With PET-OMat-S (machine-learned potential), we obtain for Pt6Zn3Al2Ga (Cmmm) a formation energy of -0.71 eV/atom.